Computed values

## HfTaPt4 (#65)
PBEsol results
remark: doubtful: the cell and its end members may not have kept one structure
energy of mixing from HfPt2 and TaPt2 in the I4/mmm structure: -15.48 meV/atom